DFT results

RPBE ΔSCF on r²SCAN+rVV10 geometries gives a surface Co atom (bonded to 9 Co, and to Mo of the adsorbate; 0.1 Å below the adsorbate-free surface's top heavy atom) beside intact adsorbed MoO2Cl2 on clean Co(0001) (areal coverage of 1.19 per square nanometer) (remark: its lab check passed, but had no case like this; partly dissociated, with a bond stretched by over 18%; at best metastable, as a reacted form is lower; about the mean of a spin-split line) a Co 2p3/2 relative binding energy (substrate line set to zero) of -0.01 eV.
RPBE ΔSCF on r²SCAN+rVV10 geometries gives a surface Co atom (bonded to 7 Si, and to C of the adsorbate; 0.4 Å below the adsorbate-free surface's top heavy atom) beside reacted acetic acid (split into C2H3O (on Co and Si) and OH (on Si)) on uncovered (111) face of CoSi$_{2}$ with a terminal silicon–cobalt–silicon trilayer (areal coverage of 0.91 per square nanometer) (remark: its lab check passed, but had no case like this; other products may be lower) a Co 2p3/2 relative binding energy (substrate line set to zero) of 0.37 eV.
HSE06 ΔSCF on r²SCAN+rVV10 geometries gives a Co atom (bonded to 3 C and N, and to Si of the surface) of intact adsorbed Co(CO)3(NO) on clean Si(100)-p(2×2) surface with asymmetric dimers (areal coverage of 0.85 per square nanometer) (remark: not checked against measurements; less sure for a transition metal in a compound) a Co 2p3/2 XPS chemical shift with respect to Co bound to N and 3 C in gas-phase Co(CO)$_{3}$(NO) of -2.22 eV.